{"compound": "amorphous Si87La13 oxide", "method": "HSE06", "remark": "a learned potential made the glass", "calculated gap with tail states [eV]": 6.113}
{"compound": "non-crystalline silicon lanthanum aluminum oxide (La/(Si+La+Al) = 0.14, Al/(Si+La+Al) = 0.13)", "method": "HSE06", "remark": "a learned potential made the glass", "calculated gap with tail states [eV]": 5.833}
{"compound": "non-crystalline aluminum silicon yttrium oxide (Si/(Al+Si+Y) = 0.34, Y/(Al+Si+Y) = 0.23)", "method": "HSE06", "remark": "a learned potential made the glass", "calculated gap with tail states [eV]": 5.558}
{"compound": "amorphous Si75Y19Al6 oxide", "method": "HSE06", "remark": "a learned potential made the glass", "calculated gap with tail states [eV]": 5.844}
{"compound": "amorphous Si62Al38 oxynitride with 7% N", "method": "HSE06", "remark": "a learned potential made the glass", "calculated gap with tail states [eV]": 4.968}
{"compound": "non-crystalline AlN", "method": "HSE06", "remark": "a learned potential made the glass", "calculated gap with tail states [eV]": 3.52}
{"compound": "non-crystalline SiMgON (32.4 at.% Si, 7.1 at.% Mg, 37.5 at.% O and 23 at.% N)", "method": "r2SCAN", "remark": "a learned potential made the glass", "calculated gap with tail states [eV]": 3.432}
{"compound": "non-crystalline SiAlYON (15.4 at.% Si, 13.8 at.% Al, 11.4 at.% Y, 41 at.% O and 18.4 at.% N)", "method": "HSE06", "remark": "a learned potential made the glass", "calculated gap with tail states [eV]": 4.320}
{"compound": "non-crystalline SiAlON (21.5 at.% Si, 17.6 at.% Al, 43.8 at.% O and 17 at.% N)", "method": "HSE06", "remark": "a learned potential made the glass", "calculated gap with tail states [eV]": 4.628}
{"compound": "non-crystalline SiAlON (32.5 at.% Si, 2.1 at.% Al, 60.2 at.% O and 5.2 at.% N)", "method": "HSE06", "remark": "a learned potential made the glass", "calculated gap with tail states [eV]": 4.862}
{"compound": "non-crystalline SiLaON (23.6 at.% Si, 12.7 at.% La, 58.6 at.% O and 5.1 at.% N)", "method": "HSE06", "remark": "a learned potential made the glass", "calculated gap with tail states [eV]": 5.236}
{"compound": "non-crystalline silicon lanthanum magnesium oxide (La/(Si+La+Mg) = 0.32, Mg/(Si+La+Mg) = 0.2)", "method": "HSE06", "remark": "a learned potential made the glass", "calculated gap with tail states [eV]": 5.625}